Computed values

compound; symmetry; system; functional; remark; result
monoclinic Ag2SiTe3; #14; -; SevenNet-0 (machine-learned potential); without LO-TO splitting; highest optical phonon frequency at Γ 330 cm⁻¹
Zr2GaSi2; C2/c; -; r2SCAN; -; "ρ 6.033 g/cm3; average distance from each atom to its closest neighbor 2.589 Å; a 9.258 Å; unit-cell parameter b 5.252 Å; unit-cell edge length c 7.250 Å; angle β between the conventional lattice vectors a and c 105.7 deg"
monoclinic BiGeSeTe2; #5; +1% (001) biaxial strain; HSE06+D3(BJ); -; calculated energy band gap 0.41 eV
cubic CaPtSrZn; #216; -; r2SCAN; -; formation energy per atom -0.49 eV/atom
Bi2In2S5O; P1; -0.75% biaxial strain in the (010) plane; CHGNet 0.3.0 (machine-learned potential); -; average volume per atom 23.7 Å^3/atom
SrCuGe2; R-3m; -; LDA; -; "electronic density of states near the Fermi level (within about 0.2 eV) 0.315 states/eV per atom; average Fermi velocity 7.491 10⁵ m/s"
tetragonal Au3Li; #123; cell parameters taken from Au3Zn; r2SCAN; -; "average distance from each atom to its closest neighbor 2.742 Å; mean distance d_avg of the 12 nearest atoms from the Li site 2.796 Å"
BaEu5Ca2Mg4; I4/mmm; -; r2SCAN; -; average volume per atom 38.0 Å^3/atom